Compound & Symmetry & Case & Theory & Remark & Result \\
\hline
TiTaRu2 & Fm-3m & - & PBE & doubtful & electronic DOS in a window of about ±0.2 eV centered on the Fermi energy 0.869 states/eV per atom \\
Bi4SSeTe4 & C2/m & at 8 GPa & PBE+D3(BJ) & - & maximum first-shell bond length around sulfur 2.901 Å; relative volume change -12.60 % \\